DFT results

[PBEsol+D3(BJ)] SrAlGa₃ in I-4m2, #119: density of states within about 0.4 eV of the Fermi level = 0.282 states/eV per atom
[GGA-PBEsol] CdTaVO₆ in Cm, #8, (010) face, 5.5 Å thick: electron affinity = 5.27 eV
[DFT-LDA] CuO in P4₂/mmc, #131, (101) face, 5.1 Å thick: density of states within about 0.2 eV of the Fermi level = 0.723 states/eV per atom
[HSE] T2-MgAl₂C₂, Ag_Mg, substitution level 1/9: theoretical gap between filled and empty levels = 0.000 eV